TlPbInCl6 (space group P312, No. 149) by r²SCAN+rVV10 -> EFG tensor eigenvalue V_zz for Tl 0.11 ×10²¹ V/m², η of the EFG at Tl 0.00, EFG tensor eigenvalue V_zz for Pb 7.59 ×10²¹ V/m², η of the EFG at Pb 0.00, EFG tensor eigenvalue V_zz for In -0.174 ×10²¹ V/m², η of the EFG at In 0.00